First-principles data

DFT (r2SCAN) predicts that LiLaOS (#129) has a V/N of 18 Å³/atom.

r2SCAN+rVV10 gives Cs₂KZrCl₆ (#225) a V/N of 32 Å³/atom.

DFT (r2SCAN) predicts that Ta2Nb5Sn (I4/mmm) has a V/N of 19 Å³/atom.

DFT (r2SCAN) predicts that Y₂AgAuO₄ (#187) has a V/N of 16 Å³/atom.